DFT results

crystal & theory & vertical offset of Ir above the highest atoms of the clean substrate [Å] & off-site relaxation distance of iridium [Å] & d_min(Ir–Ta) [Å] & net Bader charge of Ir [e] & maximum host-atom displacement [Å] \\
\hline
Ir substituting for one Ta atom in the first layer of the Ta(110) surface & rev-vdW-DF2 & -0.20 & 0.20 & 2.62 & -1.53 & 0.05 \\